According to r2SCAN+SOC, Ru3GaGe2 (P-6m2, No. 187) (remark: doubtful: it includes the strain energy of another functional's geometry) has an energy measured from that of the P6/mmm ordering with an unlike-pair fraction of 60% of 86.69 meV per atom.